crystal  system  theory  remark  result
In-Ga-O in the amorphous phase (In:Ga at. ratio 3:1)  O atom (bonded to 3 In; 3.42 Å from the defect) at an O vacancy (charge 0; the missing O was bonded to 2 In and 1 Ga; nearest metals In at 1.6 Å, Ga at 1.6 Å, In at 2.3 Å, In at 3.2 Å and Ga at 3.5 Å)  r2SCAN  not checked against measurements; a learned potential made the glass; with the core hole its sign may differ  initial-state O 1s core-level shift (CLS) from the mean O binding energy in the defect-free film -0.16 eV; initial-state O 1s core-level binding energy shift relative to the same atom in the defect-free structure 0.02 eV
one Mg atom on free-standing monolayer h-BN with a four-atom hole (one N and its three neighbours) whose 6 rim atoms each carry one H  where it lands  r2SCAN+rVV10  -  shortest Mg-H distance 3.46 Å